Simulation summary

DFT-HSE06 gives C14H12BrNO (P2_1) a computed minimum direct band gap of 3.83 eV and a computed band gap with SOC of 3.77 eV.
DFT-HSE06 gives C17H17N3 (P-1) a computed minimum direct band gap of 4.46 eV and a computed band gap with SOC of 4.44 eV.
DFT-HSE06 gives calcium tin sulfide (CaSnS2) (Pmn2_1) a computed minimum direct band gap of 0.97 eV, a computed band gap with SOC of 0.92 eV and a computed direct band gap with SOC of 0.93 eV.
DFT-HSE06 predicts that BaSmCuO2(BO3) (P4bm) (remark: 4f levels left out) has a computed minimum direct band gap of 3.72 eV.